DFT results

| compound | case | functional | remark | result |
|---|---|---|---|---|
| oxygen interstitial near the heterointerface of an amorphous HfO2 film on amorphous In3GaZn2O8 | 1.8 Å into the amorphous In3GaZn2O8 from interface 1, bonded to 1 Hf + 1 In + 1 O at charge +2, bonded to 2 Hf + 1 Zn at charge -2 | HSE06 hybrid DFT | one site in one model; its depth differs with its charge; this method missed its lab check | Fermi contact coupling of 17O at the atom carrying the most spin, charge state +1 -46.0 MHz |
| a Ga vacancy with added 2 H near the interface of amorphous SiO2 on amorphous InGaZnO4 | 2.6 Å into the amorphous InGaZnO4 from interface 1 | HSE06 hybrid DFT | one site in one model; this method missed its lab check | Fermi contact coupling of 17O at the atom carrying the most spin, charge state +2 -13.1 MHz |
| interstitial carbon near the 4H-SiC(11-20)/SiO2 interface | 0.9 Å into the amorphous SiO2 from interface 1, bonded to 1 C + 1 O at charge +2, bonded to 1 O at charge -2 | HSE06 hybrid DFT | one site in one model; this method missed its lab check | Fermi contact coupling of 17O at the atom carrying the most spin, charge state +1 -37.5 MHz |
| O dangling bond (backed by one Si) near the interface of SiO2 on Si(001) under 1.5% biaxial compression | 5.4 Å from interface 1 on the amorphous SiO2 side | HSE06 hybrid DFT | one site in one model; this method missed its lab check | Fermi contact coupling of 17O at the atom carrying the most spin, charge state 0 -35.5 MHz |